SiO₂(101) surface in the α-cristobalite phase with a silanol number of 4.9 OH/nm² (single silanols), etch step (*O)2HfF2 + HF(g) + H2O(g) → (*O)HfF3 + *OH + H2O(g) (HF breaking the Hf-O back bond, with H2O as the proton's relay; once the site has reacted with 1 HF; Hf in place of the reacting Si atom; the site also has a dative bond to *OH), 1.63 nm² supercell
functional: r2SCAN+rVV10
ZPE correction to the coadsorption energy of both molecules before reaction: 0.16 eV
ΔE_ZPE (separated reactants → separated products): 0.11 eV